Calculated properties

We ran HSE06 on r²SCAN+rVV10 geometries on vacancy-compensated Al-doped Pca2₁ HfO2, Al on 6.25% of cation sites and vacancies on 1.56% of O sites ((001) epitaxial film, -3% biaxial strain, alloy modeled by one Hf30Al2O63 SQS, polarization reversal of 32 formula units along the lowest path found without constraints) and found that its theoretical bandgap energy (at the transition state) is 5.60 eV.